Ge4SeS3 (P-1), C on Ge's site, an ordered alloy, on the 2i site with 2 S + 1 Se neighbours at a mean 2.47 Å by HSE06 -> highest stable charge state 2 e, lowest stable charge state -2 e
ordered GeSe₀.₇₅S₀.₂₅ (P1̄), scandium atom occupying a germanium lattice site, ordered alloy, 2i site coordinated by 1 S and 2 Se, mean distance 2.53 Å by DD-RSH-CAM (remark: a further charge may be stable; this method missed its lab check) -> highest stable charge state 1 e, lowest stable charge state 0.00 e
AlSb (aluminum antimonide), niobium atom occupying an aluminum lattice site by r2SCAN+rVV10 with HSE06 band edges (remark: a further charge may be stable) -> highest stable charge state 1 e
ordered Ga₀.₁₂₅Al₀.₈₇₅N (Cm), bromine atom occupying a nitrogen lattice site, at the 4b lattice site of an ordered alloy, surrounded by 3 aluminum and 1 gallium atoms averaging 1.90 Å from the site by DD-RSH-CAM (remark: a lower state may be missing) -> highest stable charge state 2 e
zircon-type ZrSiO₄, vanadium atom occupying a silicon lattice site by HSE06 (remark: this method missed its lab check) -> highest stable charge state 1 e
galena (PbS) (Fm-3m), W on Pb's site by HSE06 (remark: a charge may not be stable; a further charge may be stable; this method missed its lab check) -> highest stable charge state 4 e
MgZnSe2 (P-4m2), Ta on Zn's site, an ordered alloy by HSE06 -> highest stable charge state 3 e, lowest stable charge state 0.00 e
rock salt PbSe, gold atom occupying a lead lattice site by HSE06 (remark: this method missed its lab check) -> highest stable charge state 0.00 e, lowest stable charge state -1 e
ordered In₀.₂₅Al₀.₇₅As (P4̄3m), rhenium atom occupying an aluminum lattice site, alloy with ordered site occupancies by r2SCAN with HSE06 band edges -> highest stable charge state 2 e, lowest stable charge state -1 e
Mg3CdTe4 (P-43m), Bi on Mg's site, an ordered alloy by HSE06 -> highest stable charge state 1 e, lowest stable charge state -1 e
orthorhombic Sb₂Se₃, platinum atom occupying an antimony lattice site, Wyckoff position 4c, coordinated by 6 Se at an average distance of 2.95 Å by DD-RSH-CAM (remark: a charge may not be stable) -> highest stable charge state 3 e, lowest stable charge state -3 e
body-centered tetragonal NbO₂ (I4₁/a), interstitial lithium atom by HSE06 (remark: a lower state may be missing; this method missed its lab check) -> highest stable charge state 1 e, lowest stable charge state 0.00 e
Aurivillius-phase SrBi2Ta2O9 (Cmc21), Si on Sr's site by HSE06 (remark: a further charge may be stable) -> highest stable charge state 2 e, lowest stable charge state 0.00 e
ordered In₀.₁₂₅Al₀.₈₇₅N (Cm), iridium atom occupying an indium lattice site, alloy with ordered site occupancies by DD-RSH-CAM -> highest stable charge state 2 e, lowest stable charge state -2 e
tetragonal BaTiO₃, gadolinium atom occupying a titanium lattice site by r2SCAN with HSE06 band edges (remark: the perfect host is probably unstable at 0 K; the carriers may be the host's own; a charge may not be stable; this method missed its lab check) -> highest stable charge state 1 e
ordered Ga₀.₅Al₀.₅Sb (P4̄m2), germanium atom occupying an antimony lattice site, alloy with ordered site occupancies by r2SCAN+rVV10 with HSE06 band edges (remark: this method missed its lab check) -> highest stable charge state 0.00 e, lowest stable charge state -1 e
InAl3P4 (P-43m), Hf on Al's site, an ordered alloy by HSE06 (remark: a further charge may be stable; this method missed its lab check) -> highest stable charge state 1 e, lowest stable charge state 0.00 e
α-As₂Se₃, gold atom occupying an arsenic lattice site, Wyckoff position 4e, coordinated by 3 Se at 2.43 Å on average by HSE06 (remark: a further charge may be stable) -> highest stable charge state 2 e, lowest stable charge state -2 e